DFT results

Q: What does DFT (r2SCAN) give for C at a vacancy of Au near Au on Al's site in gold dialuminide (AuAl₂) [Fm3̄m] (remark: not checked against measurements)?
A: The E_f − E_f(C_Al) is -1.89 eV.